InGaZnO4 in a low-density amorphous state at 4.75 g/cm³, 8 O atoms (those within 4 Å of the defect) at an O vacancy holding one H (charge +1; as H on metal; the missing O was bonded to 2 Ga and 1 Zn; nearest metals Ga at 1.7 Å, Ga at 1.9 Å, Zn at 2.3 Å, Ga at 3.6 Å and In at 3.8 Å) | DFT (r2SCAN) (remark: not checked against measurements; a learned potential made the glass; without the cell's charged background, about 0.2 eV higher per unit of positive charge) | initial-state ⟨E_B(defect) − E_B(no defect)⟩ for the O 1s level of the same atoms 0.30 eV